Computed values

1. monoclinic La6As5F in C2/m, no. 12: r²SCAN+rVV10 nearest neighbours (La–As) 3.02 Å, nearest neighbours (La–F) 3.03 Å
2. monoclinic ScPd4Sn in C2/m, no. 12, 119Sn Mössbauer resonance: r2SCAN meta-GGA isomer shift against CaSnO3 or SnO2 (Sn) 1.54 mm/s, quadrupole splitting (Sn) 0.61 mm/s, field gradient Vzz (Sn) -7.17 ×10²¹ V/m², field gradient's asymmetry (Sn) 0.37
3. Ba(BF4)2 in C2/m: r2SCAN meta-GGA electrons per atom (filled shells, Ba 5p) 6.0, band centre from the valence band top (filled shells, Ba 5p) -8.41 eV, electrons per atom (filled shells, B 2p) 0.8, band centre from the valence band top (filled shells, B 2p) -4.13 eV, electrons per atom (filled shells, F 2p) 5.6, band centre from the valence band top (filled shells, F 2p) -1.89 eV
4. YZrIr2Ga4 in Amm2: r2SCAN meta-GGA mean Bader charge (Y) 1.72 e, mean Bader charge (Zr) 1.65 e, mean Bader charge (Ir) -1.70 e, mean Bader charge (Ga) 0.01 e